crystal & space group & case & functional & remark & result \\
\hline
gaseous ZnMe(dmp) & - & name: (3-dimethylaminopropyl)(methyl)zinc & binary-encounter-Bethe (BEB) theory on G0W0 levels//ωB97X-D3(BJ) & this method missed its lab check & peak total electron-impact ionization cross section 23.1 Å² \\
zinc-blende InP & - & nearest-neighbor H_i–Se_P pair, charge 0, atom: In with 1 H at 1.90 Å, 3 P at 2.54 Å and 1 Se at 3.13 Å, 1.9 Å from the defect & PBEsol ΔSCF on r2SCAN geometries & such values missed their lab check, which had only other elements; one k-point can split like atoms by about 0.3 eV & core-level In 3d binding-energy shift (relative to the perfect crystal) -0.30 eV \\
bare (111) face of Cu2O & - & O atom (bonded to H and C) of intact adsorbed HCOOH, coverage = 0.81/nm2 & PBEsol ΔSCF on r2SCAN+rVV10 geometries & not checked against measurements; another termination may be more stable; the surface is metastable, as it has a lower form; partly dissociated, with a bond stretched by over 18%; includes a rearrangement of the slab; less sure, as electrons probably drifted into a level that the hole pulls down & core-level O 1s binding-energy shift (relative to O bonded to H and C in gaseous HCOOH) -2.84 eV \\
adsorption of W(CO)6 on bare hexagonal La2O3(0001) & - & molecularly adsorbed at 0.83 per nm² & rev-vdW-DF2//r2SCAN+rVV10 & not checked against measurements & adsorption energy (negative if bound) -0.75 eV \\
gaseous WCl3Br2 & - & name: dibromotrichlorotungsten & binary-encounter-Bethe (BEB) theory on G0W0 levels//ωB97X-D3(BJ) & not checked against measurements & total electron-impact ionization cross section at 10 eV 0.112 Å²; total electron-impact ionization cross section at 12 eV 0.897 Å²; total electron-impact ionization cross section at 15 eV 4.25 Å²; total electron-impact ionization cross section at 20 eV 10.4 Å²; total electron-impact ionization cross section at 30 eV 17.8 Å²; total electron-impact ionization cross section at 50 eV 23.1 Å² \\
layer of atomic F on the (111) facet of Mo & - & F areal density 9.7 atoms nm⁻² & BEEF-vdW on rescaled rev-vdW-DF2 geometries & the same calculation in rev-vdW-DF2 missed its lab check on pure metals & mean adsorption energy per F atom (F taken from gaseous HF minus ½ H2, negative if exothermic) -1.35 eV \\
otherwise clean GaAs(111)A-2×2 & - & reaction Cl* → Cl(g) (desorption of a radical) at a surface Ga atom, a neighbouring As bears nothing, 1.66 nm² cell & RPBE//r2SCAN+rVV10 & not checked against measurements & desorption energy 2.78 eV \\
AuAl2 & Fm-3m & S_i defect, kick-out configuration with S on the Au site, in equilibrium with 1 bar S2, provided no compound precipitates & r2SCAN & not checked against measurements; the lowest interstitial has a host atom off its site, which may take a high barrier to reach; in the undisturbed crystal it would dissolve less, bind to vacancies more strongly and perhaps move faster & log10 of the solubility in S atoms per host atom (100 °C) -18.9; log10 of the solubility in S atoms per host atom (400 °C) -12.3; log10 of the solubility in S atoms per host atom (800 °C) -9.2 \\
polar o-ZrO2 with 6.25% of the cations replaced by In and 1.56% of the O sites left vacant as compensation & - & (111) thin film, in-plane biaxial strain -2%, one Zr30In2O63 quasirandom supercell, homogeneous ferroelectric switching with the path passing through the tetragonal polymorph & PBEsol & the same calculation in r2SCAN+rVV10 missed its lab check; real films switch at far lower fields & intrinsic coercive field from the path's steepest slope (forward) 6.9 MV/cm; intrinsic coercive field from the path's steepest slope (backward) 6.7 MV/cm \\
HfZrO4 & Pc & nearest-neighbor H_i–W_Hf pair, net magnetization 2 μB (q = +1), 1 μB (q = 0), metastable geometry for q = 0 & HISS & such values missed their lab check & vertical photoionization energy (electron release from charge 0) 2.18 eV \\
gallium zinc oxide (amorphous, 5 Ga per 1 Zn) & - & O atom (bonded to 3 Ga; 3.32 Å from the defect) at an O vacancy (charge 0; the missing O was bonded to 3 Ga; nearest metals Ga at 1.3 Å, Ga at 1.4 Å, Ga at 3.0 Å, Ga at 3.2 Å and Ga at 3.5 Å) & LAK on r2SCAN geometries & such values missed their lab check; a learned potential made the glass; includes a lasting rearrangement of the glass & quadrupole coupling C_Q of ¹⁷O 4.62 MHz \\
monoclinic HfO2 & P21/c & Tc on Hf's site, charge -1, spin 1, about C1 symmetry, nucleus: Hf with 7 O at 2.04 to 2.25 Å, 3.39 Å from the atom with the most spin & PBEsol on HSE06 geometries & hardly checked against measurements for such a metal; the isotropic part lacks core polarization & isotropic ¹⁷⁷Hf hyperfine coupling a 7.06 MHz; axial ¹⁷⁷Hf hyperfine coupling b (A∥ = a + 2b) 0.35 MHz \\
non-crystalline In–Ga–Zn oxide with [In]:[Ga]:[Zn] = 1:1:4 & - & O atom (bonded to 2 In and 2 Zn; 3.77 Å from the defect) at an O vacancy (charge +2; the missing O was bonded to 1 In and 3 Zn; nearest metals Zn at 1.8 Å, Zn at 2.0 Å, Zn at 2.2 Å, In at 2.4 Å and Ga at 3.5 Å) & LAK on r2SCAN geometries & such values missed their lab check; a learned potential made the glass & quadrupole coupling C_Q of ¹⁷O 2.35 MHz \\
one Ag adatom on strained Rh(111) (ε_xx = ε_yy = +3%) & - & - & transition-state theory on PBEsol & not checked against measurements & rate per path of hopping in the easiest direction (25 °C) 2.7e+10 s⁻¹; rate per path of hopping in the easiest direction (100 °C) 5.9e+10 s⁻¹ \\
Ru2Si & Pnma & free-standing wire, 0.87 nm across and running along [100],, 24-atom Ru16Si8 repeat unit, axial transport at 300 K & PBEsol + non-self-consistent spin-orbit coupling on rescaled r2SCAN geometries & not checked against measurements; partly reconstructed from the ideal cut & ballistic conductance (Fermi level shifted by -0.2 eV) 3.04 G₀; ballistic conductance (Fermi level shifted by -0.1 eV) 2.61 G₀; ballistic conductance (Fermi level shifted by +0.1 eV) 3.17 G₀; ballistic conductance (Fermi level shifted by +0.2 eV) 3.60 G₀ \\
an extra Ir atom in organosilicate glass (SiCOH) with one methyl group to three Si & - & charge +1, mean over cells & PBEsol on r2SCAN geometries & not checked against measurements; the glass is a bond-switching model; a saddle is unconfirmed; a lower path may be missing; an electronic state is unsure & barrier to migrate 10 Å from its lowest site 4.24 eV \\
SiCl4(ads) → SiCl3(ads) + Cl(ads) on Ni-terminated δ-Ni2Si(100) (axes b < a < c), Si-precovered at 15.3 nm⁻² & - & periodic surface cell of 1.05 square nanometres & harmonic transition-state theory on RPBE//rev-vdW-DF2 & the reactant is unbound in this method, so this means little & log10 of the forward rate constant in s⁻¹ (200 °C) 2.7; log10 of the forward rate constant in s⁻¹ (300 °C) 4.3; log10 of the forward rate constant in s⁻¹ (400 °C) 5.5 \\
gaseous OsOCl & - & name: chlorooxoosmium & binary-encounter-Bethe (BEB) theory on G0W0 levels//ωB97X-D3(BJ) & not checked against measurements & total electron-impact ionization cross section at 70 eV 10.7 Å²; total electron-impact ionization cross section at 100 eV 10.5 Å²; total electron-impact ionization cross section at 200 eV 8.45 Å²; total electron-impact ionization cross section at 500 eV 5.03 Å²; total electron-impact ionization cross section at 1000 eV 3.07 Å² \\
wurtzite GaN & - & nearest-neighbor Li_i–Fe_Ga pair, charge 0, spin 2, about Cs symmetry, nucleus: Fe with 4 N at 1.97 to 2.15 Å and 1 Li at 2.33 Å, part of the defect and with the most spin & DD-PBE0 on HSE06 geometries & - & net spin on the atom (in its Voronoi cell) 3.580 electrons \\
reactant complex of the gas-phase protolysis NiCp2 + PH3 → Ni(PH2)Cp + CpH & - & 2S+1 = 3 & ωB97X-D3(BJ) & - & Ni-C distance (bond that the reaction breaks) 2.20 Å; Ni-C Mayer bond order (bond that the reaction breaks) 1.86; H-P distance (bond that the reaction breaks) 1.42 Å; H-P Mayer bond order (bond that the reaction breaks) 0.98; Ni-P distance (bond that the reaction forms) 4.30 Å; Ni-P Mayer bond order (bond that the reaction forms) 0.00 \\
reaction Ir(EtCp)(cod)* → Ir(cyclo[C(CHCH3)CHCHCHCH])(cod)* + H* on Ir(211) precovered with 1.1 (EtCp) per nm² & - & 1.82 nm² cell, cod: 1,5-cyclooctadiene & rev-vdW-DF2 & this method missed its lab check on clean surfaces' barriers; the layer rearranges into a higher form than its reference, and a lower one may exist; the search may have missed a lower arrangement of the layer; any barrier to entering the layer is left out & energy of the transition state relative to the gas-phase reactant -2.94 eV \\
α-cristobalite SiO2(101) slab bearing 4.9 single silanols (≡Si-OH) per square nanometer of surface & - & band of the O-H stretch of OH bonded to Hf (the 2nd highest in wavenumber of 3 such; one mode per cell) at the reacting site before the step Hf-O-H* + Hf(NMe2)4 → Hf-O-Hf(NMe2)3* + HNMe2 (earlier: HfCl4 binds at O-H and loses Cl as HCl, then H2O replaces the grafted group's Cl with OH, releasing HCl (three times)), slab model with a cell area of 1.6 nm² & PBEsol & such values missed their lab check in r2SCAN+rVV10 & harmonic wavenumber 3752 cm-1 \\
splitting of adsorbed Al(CH3CH(CH2)CH3)2F into surface-bound Al(CH3CH(CH2)CH3)2 and one fluorine adatom on the aluminum-terminated (10-11) face of Ni2Al3 & - & - & RPBE//rev-vdW-DF2 & this method puts whole depositions too far uphill & reaction energy (each species adsorbed separately) 0.14 eV \\
amorphous In-Ga-Zn oxide (In:Ga:Zn = 1:4:1) & - & O atom (bonded to 3 Ga and 1 Zn at 1.84 to 2.19 Å), defect-free, quenched sample 4 & r2SCAN with semicore states & such values missed their lab check; a learned potential made the glass & quadrupole coupling C_Q of ¹⁷O 3.48 MHz \\